Simulation summary

Task: estimate the HISS result for a single N-for-O substitution in amorphous-phase InGaZnO₄ (at an O site originally bonded to Ga at 1.90 Å, Zn at 2.13 Å, In at 2.18 Å, In at 2.25 Å, Fermi level at the conduction band minimum, against ½N2 and ½O2) (remark: a learned potential made the glass; not checked against measurements, and a related check on crystals missed; a single hole may be bound too weakly; one site in one model).
Answer: E^f (q = 0) 4.97 eV

Task: estimate the transition-state theory on r²SCAN+rVV10 result for the reaction [C2H3O2]* + Mo(C6H6)2 → [C2H3O2]Mo(C6H6)* + C6H6 at a full inhibitor layer of acetic acid (bound by AcOH + OH* → C2H3O2* + H2O; 3.4 per nm²), less one molecule per cell, on amorphous SiO₂ with 4.1 OH/nm² (1.45 nm² cell, gas at 10 Pa) (remark: not checked against measurements; a structure isn't fully relaxed; from a constrained structure, not a true saddle; one patch of a glass that a learned potential made; the slab has a lower form; with estimated vibrations).
Answer: log10 of the probability of reaction per gas-surface collision at 250 °C -16.4